zinc-blende gallium antimonide, Ga antisite on the Sb site, charge -2, atom: Ga with 4 Ga at 2.42 to 2.43 Å, part of the defect
functional: PBEsol ΔSCF on r2SCAN geometries
remark: such values missed their lab check, which had only other elements; one k-point can split like atoms by about 0.3 eV
Ga 2p core-level shift relative to the perfect crystal: -1.48 eV

amorphous In-Ga-Zn oxide (In:Ga:Zn = 1:4:1), Ga atom (neighbours O at 1.84, 1.86 and 1.95 Å; H at 1.56 Å; nearest metal Zn at 2.81 Å; 1.56 Å from the defect) at an O vacancy holding two H (charge 0; as two H on metals; the missing O was bonded to 1 In, 1 Ga and 1 Zn; nearest metals Ga at 1.7 Å, Zn at 2.1 Å, In at 2.3 Å, Ga at 3.3 Å and Ga at 3.7 Å)
functional: r2SCAN ΔSCF
remark: not checked against measurements; a learned potential made the glass
ΔEB(Ga 2p) with respect to the pristine-film Ga average: 0.14 eV

a-Al2O3 on (-201)-oriented β-Ga2O3, Ga atom (bonded to 5 O at 1.83 to 2.17 Å; 3.6 Å from the defect's centre; 0.2 Å into the β-Ga2O3 from the interface) at interstitial H (charge +1; 0.5 Å into the amorphous Al2O3 from the interface) in a stack
functional: HSE06 ΔSCF
remark: atoms' shifts narrowly missed their lab check; one small model of the interface; the glass has partly ordered
EB shift of Ga 2p referenced to the mean line in β-Ga2O3 without the defect: 0.57 eV

amorphous In-Ga-Zn oxide (In:Ga:Zn = 1:3:2), Ga atom (with a share of the trapped electrons; neighbours O at 1.83, 1.86 and 1.94 Å; nearest metal Ga at 2.39 Å; 1.69 Å from the defect) at an O vacancy (charge 0; the missing O was bonded to 2 Ga and 1 Zn; nearest metals Ga at 1.7 Å, Ga at 1.7 Å, Zn at 2.8 Å, Ga at 3.2 Å and Ga at 3.3 Å)
functional: r2SCAN ΔSCF
remark: not checked against measurements; a learned potential made the glass
ΔEB(Ga 2p) with respect to the pristine-film Ga average: -0.30 eV

amorphous oxide with a metal composition of In:Ga:Zn = 1:1:2, Ga atom (neighbours O at 1.86, 1.90, 1.94, 2.05 and 2.07 Å; nearest metal Ga at 2.77 Å; 2.53 Å from the defect) at interstitial H (charge +1; as a hydroxyl; nearest metals Ga at 2.5 Å, In at 2.6 Å, In at 2.7 Å, Ga at 2.9 Å and Zn at 3.0 Å)
functional: LAK ΔSCF on r2SCAN geometries
remark: not checked against measurements; a learned potential made the glass; without the cell's charged background, about 0.2 eV higher per unit of positive charge
ΔEB(Ga 2p) with respect to the pristine-film Ga average: 0.33 eV

amorphous oxide with a metal composition of In:Ga:Zn = 1:2:1, Ga atom (neighbours O at 1.88, 1.88, 1.95, 2.02 and 2.08 Å; nearest metal Ga at 2.78 Å; 3.63 Å from the defect) at an O vacancy (charge +2; the missing O was bonded to 1 In and 3 Ga; nearest metals In at 2.0 Å, Ga at 2.3 Å, Ga at 2.3 Å, Ga at 2.6 Å and Ga at 3.4 Å)
functional: HSE06 ΔSCF on r2SCAN geometries
remark: not checked against measurements; a learned potential made the glass; includes a lasting rearrangement of the glass; without the cell's charged background, about 0.2 eV higher per unit of positive charge
ΔEB(Ga 2p) with respect to the pristine-film Ga average: 0.56 eV

amorphous In-Ga-Zn oxide (In:Ga:Zn = 2:3:1), Ga atom (neighbours O at 1.83, 1.86 and 1.89 Å; H at 1.62 Å; nearest metal Ga at 2.81 Å; 1.62 Å from the defect) at an O vacancy with one H 3.4 Å away (charge -1; as H on metal; the missing O was bonded to 2 In, 1 Ga and 1 Zn; the metals nearest to the vacant site are In at 1.5 Å, In at 1.8 Å, In at 2.6 Å, In at 2.8 Å and Ga at 3.4 Å)
functional: HSE06 ΔSCF on r2SCAN geometries
remark: not checked against measurements; a learned potential made the glass; metals trap two of the electrons, and in HSE06 such forms are almost never as stable as charge +1; without the cell's charged background, about 0.2 eV higher per unit of positive charge
ΔEB(Ga 2p) with respect to the pristine-film Ga average: -0.22 eV

non-crystalline InGaZnO4, Ga atom (with a share of the trapped electrons; neighbours O at 1.84, 1.91 and 1.91 Å; nearest metal In at 2.64 Å; 1.71 Å from the defect) at an O vacancy with one H 2.2 Å away (charge -1; as H on metal; the missing O was bonded to 1 In, 1 Ga and 1 Zn; the metals nearest to the vacant site are In at 1.6 Å, Ga at 1.7 Å, Zn at 2.5 Å, Zn at 2.7 Å and Ga at 3.7 Å)
functional: r2SCAN ΔSCF
remark: not checked against measurements; a learned potential made the glass; metals trap two of the electrons, and in HSE06 such forms are almost never as stable as charge +1; without the cell's charged background, about 0.2 eV higher per unit of positive charge
ΔEB(Ga 2p) with respect to the pristine-film Ga average: -0.14 eV

amorphous In-Ga-O with In:Ga = 1:5, Ga atom (with a share of the trapped electrons; neighbours O at 1.87 and 1.92 Å; H at 1.69 Å; nearest metal Ga at 2.47 Å; 1.69 Å from the defect) at an O vacancy with one H 2.8 Å away (charge -1; as H on metal; the missing O was bonded to 3 Ga; the metals nearest to the vacant site are Ga at 1.5 Å, Ga at 1.7 Å, Ga at 2.2 Å, Ga at 3.2 Å and Ga at 3.3 Å)
functional: HSE06 ΔSCF on r2SCAN geometries
remark: not checked against measurements; a learned potential made the glass; metals trap two of the electrons, and in HSE06 such forms are almost never as stable as charge +1; without the cell's charged background, about 0.2 eV higher per unit of positive charge
ΔEB(Ga 2p) with respect to the pristine-film Ga average: -0.48 eV

non-crystalline Ga2O3, Ga atom (with a share of the trapped electrons; neighbours O at 1.88, 1.90 and 1.94 Å; nearest metal Ga at 2.37 Å; 1.02 Å from the defect) at an O vacancy with one H 3.0 Å away (charge -1; as H on metal; the missing O was bonded to 3 Ga; the metals nearest to the vacant site are Ga at 1.0 Å, Ga at 1.8 Å, Ga at 2.5 Å, Ga at 3.0 Å and Ga at 3.2 Å)
functional: HSE06 ΔSCF on r2SCAN geometries
remark: not checked against measurements; a learned potential made the glass; metals trap two of the electrons; includes a lasting rearrangement of the glass; without the cell's charged background, about 0.2 eV higher per unit of positive charge
ΔEB(Ga 2p) with respect to the pristine-film Ga average: -0.53 eV

amorphous Al2O3 on an amorphous In3GaZn2O8 substrate, Ga atom (bonded to 1 N at 1.91 Å and 4 O at 1.93 to 2.11 Å; bonded to the added N; 0.9 Å into the amorphous In3GaZn2O8 from the interface) at an O vacancy with added N (charge -1; 0.1 Å into the amorphous In3GaZn2O8 from the interface) in a stack
functional: PBEsol ΔSCF on HSE06 geometries
remark: atoms' shifts narrowly missed their lab check; one small model of the interface
Ga 2p core-level shift relative to the same atom in the defect-free structure: -0.49 eV
initial-state Ga 2p binding energy shift relative to the same atom in the defect-free structure: -0.32 eV
final-state (screening) contribution to the Ga 2p binding energy shift relative to the same atom in the defect-free structure: -0.17 eV

amorphous In-Ga-O with In:Ga = 1:1, Ga atom (neighbours O at 1.86, 1.94, 1.94, 1.97 and 1.99 Å; nearest metal Ga at 2.97 Å), defect-free, melt-quenched sample 6
functional: r2SCAN ΔSCF
remark: not checked against measurements; a learned potential made the glass
ΔEB(Ga 2p) with respect to the pristine-film Ga average: 0.13 eV

amorphous Ga-Zn-O with Ga:Zn = 5:1, Ga atom (neighbours O at 1.82, 1.84, 1.89 and 1.90 Å; nearest metal Ga at 3.06 Å; 2.35 Å from the defect) at interstitial H (charge +1; as a hydroxyl; nearest metals Ga at 2.4 Å, Ga at 2.5 Å, Ga at 2.7 Å, Ga at 3.1 Å and Ga at 3.4 Å)
functional: HSE06 ΔSCF on r2SCAN geometries
remark: not checked against measurements; a learned potential made the glass; includes a lasting rearrangement of the glass; without the cell's charged background, about 0.2 eV higher per unit of positive charge
ΔEB(Ga 2p) with respect to the pristine-film Ga average: 0.62 eV

amorphous Ga-Zn oxide (Ga:Zn = 2:1), Ga atom (neighbours O at 1.83, 1.84 and 1.87 Å; H at 1.59 Å; nearest metal Ga at 2.90 Å; 1.59 Å from the defect) at an O vacancy holding one H (charge +1; as H on metal; the missing O was bonded to 2 Ga and 1 Zn; nearest metals Ga at 1.7 Å, Zn at 2.0 Å, Ga at 2.5 Å, Zn at 2.9 Å and Ga at 3.1 Å)
functional: r2SCAN ΔSCF
remark: not checked against measurements; a learned potential made the glass; includes a lasting rearrangement of the glass; without the cell's charged background, about 0.2 eV higher per unit of positive charge
ΔEB(Ga 2p) with respect to the pristine-film Ga average: -0.17 eV

GaN capped with SiO2 on its polar surfaces, Ga atom (bonded to 3 N at 2.01 to 2.04 Å and 1 Si at 2.48 Å; 1.8 Å from the defect's centre; 0.5 Å into the GaN from the interface at the Ga face (0001) of GaN) at an O vacancy (charge 0; 0.7 Å into the amorphous SiO2 from the interface at the Ga face (0001) of GaN) in a stack
functional: r2SCAN ΔSCF on HSE06 geometries
remark: atoms' shifts narrowly missed their lab check; one small model of the interface
Ga 2p core-level shift relative to the same atom in the defect-free structure: -0.86 eV

amorphous oxide with a metal composition of In:Ga:Zn = 4:1:1, nearest metal to an H on metal at an O vacancy holding one H (charge +1)
functional: HSE06 ΔSCF on r2SCAN geometries
remark: not checked against measurements; a learned potential made the glass; without the cell's charged background, about 0.2 eV higher per unit of positive charge
average Ga 2p binding energy shift for 6 sites occupied by Ga, with respect to the Ga average in the defect-free film: 0.16 eV
Ga 2p XPS binding-energy shift from the element's average in the defect-free film (lowest of 6 sites occupied by Ga): -0.01 eV
Ga 2p chemical shift with respect to the average Ga 2p binding energy in the defect-free film, highest of 6 sites where that atom is gallium: 0.55 eV

Al0.25Ga0.75N capped with Si3N4 on its polar surfaces, Ga atom (bonded to 4 N at 1.94 to 1.96 Å; 4.3 Å from the defect's centre; 5.9 Å into the Al0.25Ga0.75N from the interface at the metal face (0001) of Al0.25Ga0.75N) at interstitial H (charge +1; 3.9 Å into the Al0.25Ga0.75N from the interface at the metal face (0001) of Al0.25Ga0.75N) in a stack
functional: r2SCAN ΔSCF on HSE06 geometries
remark: atoms' shifts narrowly missed their lab check; one small model of the interface
ΔEB(Ga 2p) with respect to the mean EB inside the Al0.25Ga0.75N without the defect: 0.26 eV

amorphous In-Ga-O with In:Ga = 2:1, Ga atom (neighbours O at 1.88, 1.89, 1.90 and 2.00 Å; H at 1.77 Å; nearest metal In at 2.96 Å; 1.77 Å from the defect) at interstitial H (charge -1; as H on metal; nearest metals Ga at 1.8 Å, In at 1.9 Å, Ga at 2.5 Å, Ga at 2.9 Å and Ga at 3.1 Å)
functional: LAK ΔSCF on r2SCAN geometries
remark: not checked against measurements; a learned potential made the glass; usually not the lowest form at this charge; without the cell's charged background, about 0.2 eV higher per unit of positive charge
ΔEB(Ga 2p) with respect to the pristine-film Ga average: -0.29 eV